## amorphous Si82Mg18 oxynitride with 15% N
r2SCAN+rVV10 results
remark: a learned potential made the glass; the cells have voids
minimum thermal conductivity κ_min at 300 K from the Cahill model: 1.2 W/m·K
Cahill–Pohl κ_min in the high-temperature limit: 1.4 W/m·K
longitudinal acoustic velocity: 6.45 km/s
transverse sound speed c_T: 3.85 km/s